DFT-HSE06 run on WAlO4 (010) (Cmmm), 6.6 Å thin film finished: D(E) averaged from about 0.2 eV below to about 0.2 eV above EF = 0.220 states/eV per atom
DFT-PBEsol run on wolframite-type GaTaO4 (P2/c), Zn substituting for Ta, 1 in 4 finished: substitution energy = 11.04 eV
DFT-r2SCAN run on La6Bi3SbTe2 (C2/m), neutral Te vacancy, 36-atom cell finished: D(E) averaged from about 0.4 eV below to about 0.4 eV above EF = 0.449 states/eV per atom
DFT-PBEsol run on Au (Fm-3m), substitutional Ir, 1 out of 27 (remark: doubtful) finished: D(E) averaged from about 0.4 eV below to about 0.4 eV above EF = 0.305 states/eV per atom
DFT-r2SCAN run on LaPtGe2 (P2_1/m), Ga on the Ge site (3-fold site), 1 out of 16 finished: substitution energy = 0.03 eV
r2SCAN+SOC run on Mg2PtPd3 (Cmmm) finished: average volume per atom = 15.4 Å3/atom
PBEsol+SOC run on CoNiAuCuN (Pmmm) finished: computed bandgap energy = 0.00 eV
DFT-HSE06 run on Ni3N (11-20) (P6_322), 11.4 Å thin film finished: vacuum work function = 4.62 eV
DFT-r2SCAN run on V2MoCr (P4/mmm), (110) surface, 6.3 Å film finished: surface energy per unit area = 3.05 J/m²
PBEsol+DMFT run on Fe2Co2Ge (R-3m) finished: largest paramagnetic-state d-shell local moment at long times = 2.255 μB, instantaneous d-shell moment (maximum over sites) = 2.562 μB
TASK run on InAl5P2Sb4 (P1) finished: computed max. energy gap near EF = 1.496 eV, computed HOMO-LUMO energy gap ΔEHL = 1.496 eV
DFT-HSE06 run on PtGaSi (101) (P4/nmm), 10.1 Å thin film (remark: doubtful) finished: D(E) averaged from about 0.2 eV below to about 0.2 eV above EF = 0.395 states/eV per atom
DFT-PBEsol run on Fe2Pt (001) (I4_1/amd), 5.6 Å thin film finished: mean nearest-neighbour distance = 2.536 angstrom, geometric slab thickness excluding atomic radii = 3.636 angstrom, shortest interatomic distance = 2.510 angstrom
PBEsol+DMFT run on MgFeNi2C (P4/mmm) finished: largest paramagnetic-state d-shell local moment at long times = 0.791 μB, instantaneous d-shell moment (maximum over sites) = 1.835 μB, mass enhancement m*/m = 1.924
HSE06+D3 run on Ga2SeS (Cm), 2D slab, 1 monolayer finished: computed bandgap energy = 3.15 eV
DFT-PBEsol run on orthorhombic WP2, Li on the W site, dopant: Li, 8.33% finished: D(E) averaged from about 0.4 eV below to about 0.4 eV above EF = 0.215 states/eV per atom